First-principles data

Fe13Co3 in P4/mmm by r2SCAN → μ_0M (r2SCAN) 2.50 T